DFT results

NaLi2Sb [Fm-3m] was studied in HSE06, where its net moment equals 0.0 μB/atom. Within r2SCAN, LuCsS<sub>2</sub> [P-3m1] is found to have a net moment of 0.0 μB/atom. Within r²SCAN+rVV10, α-tungsten trioxide [P4/nmm] is found to have a net moment of 0.0 μB/atom. Within r2SCAN, YMgAu2 [Fm-3m] is found to have a net moment of 0.0 μB/atom. Cu<sub>2</sub>SrBaSi<sub>2</sub> [P-3m1] was studied in r2SCAN, where its net moment equals 0.0 μB/atom. PdNbCu<sub>3</sub>Te<sub>4</sub> [P-43m] was studied in r2SCAN, where its net moment equals 0.0 μB/atom. Within r2SCAN, Pb<sub>2</sub>TlSb [P4/nmm] is found to have a net moment of 0.0 μB/atom. Within r²SCAN+rVV10, Ru<sub>3</sub>WV<sub>4</sub> [Im-3m] is found to have a net moment of 0.2 μB/atom. Na2CuAlSb2 [P-4m2] was studied in r2SCAN, where its net moment equals 0.0 μB/atom. CoNbBaAs<sub>2</sub> [I-4m2] was studied in r2SCAN, where its net moment equals 0.0 μB/atom. Within r2SCAN, PtSrC<sub>3</sub> [P6/mmm] is found to have a net moment of 0.0 μB/atom. Within r²SCAN+rVV10, NdTlSe<sub>2</sub> [R-3m] (remark: 4f moments left out) is found to have a net moment of 0.0 μB/atom. Be4H3Cl5 [P2] was studied in r2SCAN, where its net moment equals 0.0 μB/atom. Within HSE06, Ruddlesden–Popper Ti<sub>2</sub>Nd<sub>2</sub>O<sub>5</sub>S<sub>2</sub> (remark: 4f moments left out) is found to have a net moment of 0.0 μB/atom. Within r²SCAN+rVV10, NaIO<sub>2</sub>F<sub>2</sub> [P2/c] is found to have a net moment of 0.0 μB/atom. Ba2Au2Pb [P4/mbm] was studied in r2SCAN, where its net moment equals 0.0 μB/atom.